Crystal  Space group  Theory  Remark  Alloy formation enthalpy from the Pn3̄m parent compounds Mg₃As₂ and Mg₃Sb₂ [meV per atom]
ordered Mg₃Sb₁.₅As₀.₅  R3̄m, No. 166  PBEsol  doubtful: the cell and its end members may not have kept one structure  3.697